Q: What does HISS give for the (100) facet of tetragonal Co2 Ga2 Sr1 (I4/mmm, #139) (film 8.3 angstroms in thickness)?
A: The theoretical band gap is 0.00 eV.

Q: What does HISS give for the (10-11) facet of trigonal Al2 Cs2 O7 Sb2 (P-3m1, #164) (film 8.7 angstroms in thickness)?
A: The theoretical band gap is 3.44 eV.

Task: estimate the DFT-r2SCAN result for the (10-10) facet of hexagonal Hf1 Si1 Ti1 (P-62m, #189) (film 18.0 angstroms in thickness).
Answer: theoretical band gap 0.00 eV

Task: estimate the HSE06+D3(BJ) result for a nanosheet of trigonal Ge1 I1 La1 (P-3m1, #164) (1-layer slab).
Answer: theoretical band gap 0.00 eV

Q: What does DFT-HSE06 give for tetragonal Cu2 Fe1 Mn1 Te4 (P-42m, #111) (remark: not the ground state)?
A: The theoretical band gap is 0.00 eV.

Q: What does DFT-HSE06 give for the (11-20) facet of hexagonal C2 Se1 Sn1 Ti4 (P-6m2, #187) (film 8.0 angstroms in thickness)?
A: The theoretical band gap is 0.00 eV.

Task: estimate the DFT-HSE06 result for the (111) facet of cubic Al2 N1 Y6 (Fm-3m, #225) (film 11.0 angstroms in thickness).
Answer: theoretical band gap 0.00 eV

Task: estimate the DFT (LDA) result for monoclinic Hf1 S4 Se4 Ti2 Zr1 (C2/m, #12).
Answer: theoretical band gap 0.00 eV

Task: estimate the r2SCAN+SOC result for the (110) facet of tetragonal Al1 La3 Zn2 (P4/mmm, #123) (film 13.0 angstroms in thickness).
Answer: theoretical band gap 0.00 eV

Q: What does DFT-HSE06 give for monoclinic Al3 Co2 Pt1 (P2/m, #10)?
A: The theoretical band gap is 0.00 eV.

Q: What does DFT-HSE06 give for rhombohedral Ge1 Mo3 Nb3 Pb1 (R3, #146)?
A: The theoretical band gap is 0.00 eV.

Q: What does B1WC give for MgZn2HgSe2Te2 (Pm)?
A: The theoretical band gap is 1.46 eV.